LAK on r²SCAN geometries gives a Ga atom (bonded to 4 O at 1.80 to 1.89 Å) (the higher in coupling of 2 such) in melt-quenched amorphous InGaZnO₄ (quench rate 270 K/ps) (defect-free quenched configuration #5) (remark: such values missed their lab check; a learned potential made the glass; the sign means little, as η is near 1) a quadrupole coupling C_Q of ⁷¹Ga of 17.2 MHz.